Simulation summary

When Nb2O7Ra2 (#36) is calculated with r2SCAN, the computed minimum vertical gap between the valence and conduction bands is 4.04 eV.
When Be2ThF8 (I-4m2) (temperature: 300) is calculated with PBEsol, the maximum directional κ_lat at T = 300 K from the phonon BTE with PBEsol force constants is 2.15 W m-1 K-1, the phonon thermal conductivity κ_ph in the direction of poorest heat conduction at 300 K calculated with PBEsol is 2.01 W m-1 K-1, the κ_L,max/κ_L,min (PBEsol, 300 K) is 1.1, the orientation-averaged κ_ph at 300 K with all elements monoisotopic, from PBEsol Boltzmann transport is 2.11 W m-1 K-1, the phonon ⟨Γ/ω⟩ at 300 K (PBEsol, BTE) is 4.6 % and the phonon mean free path at 50% cumulative lattice thermal conductivity at 300 K (BTE, PBEsol) is 12.6 nm.
When BaCaNb4O8 (#28) is calculated with r2SCAN, the computed energy band gap is 0.98 eV.
We ran r2SCAN+rVV10 on Cu2HfTe4Tl2 (#21) and found that its density is 7.79 g/cm3, its energy above the lowest-energy combination of other phases is 35 meV/atom and its cohesive energy of the solid is 3.75 eV atom⁻¹.
We ran HSE06 on CsInO2 (#166) and found that its computed minimum vertical gap between the valence and conduction bands is 3.61 eV.
When Br3Mg3Sb (#221) is calculated with r2SCAN+rVV10, with polar phonons by Feynman's polaron, the electron large-polaron effective mass is 0.409 mₑ and the phonon-renormalized hole mass (Fröhlich polaron) is 1.245 mₑ.
When BeC2V2 (#164) is calculated with r2SCAN, the formation energy from the elements is -0.47 eV atom⁻¹.
When Bi4SnTe7 (#164) is calculated with rev-vdW-DF2, the formation energy from the elements is -0.24 eV atom⁻¹. Measurements on Bi4SnTe7 (P-3m1) find a formation enthalpy of -255.8 kJ/mol (298 K, EMF).
When CuHLi2 (#166) is calculated with r2SCAN, the V/N is 10.0 Å³ per atom.
When O3PbSr2 (#5) is calculated with r2SCAN, the computed minimum vertical gap between the valence and conduction bands is 2.40 eV.
We ran r2SCAN on CaIn2N2 (#194) and found that its formation energy from the elements is -0.57 eV atom⁻¹.
We ran HSE06 on BaCa2F6 (Immm) and found that its formation energy from the elements is -4.02 eV atom⁻¹.
We ran G0W0 from r2SCAN on NbO3Rb (#160) (start: r²SCAN) and found that its G0W0-corrected r2SCAN minimum direct band gap is 5.19 eV and its E_g,dir − E_g (G0W0 on r2SCAN) is 0.84 eV.
We ran PBEsol on CaMgPd (#189) and found that its room-temperature resistivity is 8.8 uOhm cm.
When In3LiMg2 (#51) is calculated with r2SCAN, the solar-weighted absorptance of a planar surface is 19 %, the −Re(ε)/Im(ε) at a wavelength of 250 nm is 2.86, the reflectivity at 250 nm is 79 %, the visible light transmittance of a film 10 nm thick is 19 % and the reflectance difference between polarizations at 250 nm is 5 points.
We ran r2SCAN+rVV10 on Cl4I2Rb2Te (#2) and found that its V/N is 34.5 Å³ per atom.
We ran r2SCAN+rVV10 on Ba2IN (#160) and found that its net magnetic moment μ is 0.00 μB/atom.
We ran r2SCAN+rVV10 on Ba2CaI2O2 (#139) and found that its net magnetic moment μ is 0.00 μB/atom.
When FLuS (#129) (temperature: 300) is calculated with Boltzmann equation in PET-MAD, on a structure that the potential relaxed and DFT didn't, the MLIP-BTE ⟨κ_lat⟩ at 300 K is 4.72 W m-1 K-1, the lattice thermal conductivity (LTC) along the highest-LTC direction, MLFF-based BTE, 300 K is 5.40 W m-1 K-1, the MLIP-BTE phonon thermal conductivity at 300 K, minimised over all directions is 3.35 W m-1 K-1, the max-to-min anisotropy ratio of the phonon thermal conductivity at 300 K from BTE calculations with a machine-learned force field is 1.61, the directionally averaged lattice thermal conductivity κ_L of the isotopically pure crystal at 300 K from the phonon BTE with an ML potential is 4.72 W m-1 K-1 and the mean frequency-normalised phonon linewidth at 300 K from MLIP-based Boltzmann transport is 2.8 %.
We ran G0W0 with spin-orbit coupling on O5PTa (#44) and found that its computed energy band gap is 5.72 eV.
When AcAs2Ru2 (#139) is calculated with r2SCAN, the density is 9.52 g/cm3, the energy above the lowest-energy combination of other phases is 12 meV/atom, the cohesive energy of the solid is 5.21 eV atom⁻¹ and the electronic density of states at the Fermi level N(E_F) is 0.61 per eV per atom.
We ran r2SCAN on AsCuK2 (#63) (remark: without LO-TO splitting) and found that its top zone-centre optical mode is 278 1/cm.
When GaGe2PtSr2 (#187) is calculated with r2SCAN+rVV10, the V/N is 24.4 Å³ per atom.
When AgCl2Cs (#166) is calculated with HSE06, the computed minimum vertical gap between the valence and conduction bands is 4.13 eV.
We ran r2SCAN on Bi2Cu3KNa2 (#166) and found that its net magnetic moment μ is 0.00 μB/atom.
When Na3BeF5 (P4/nmm) is calculated with r2SCAN, the computed minimum vertical gap between the valence and conduction bands is 7.05 eV.
When C2N2S3Zr (#12) is calculated with r2SCAN+rVV10, the V/N is 22.3 Å³ per atom.
We ran DD-RSH-CAM with spin-orbit coupling on GaTeI (P3m1) and found that its computed energy band gap is 1.84 eV.
We ran r2SCAN on V2Ni3P3 (Amm2) and found that its net magnetic moment μ is 0.00 μB/atom.
We ran HSE06 on Cu3RbS2 (#12) and found that its computed minimum vertical gap between the valence and conduction bands is 1.61 eV.
When Li2WO4 (I-4) is calculated with r2SCAN, the ε_∞ is 2.70, the frequency of the softest optical mode at the Brillouin-zone center is 198 1/cm and the maximum phonon frequency ω_max at Γ (with NAC) is 941 1/cm.
When MgNNi (#187) is calculated with PBEsol, the density is 3.96 g/cm3 and the electronic density of states at the Fermi level N(E_F) is 0.49 per eV per atom.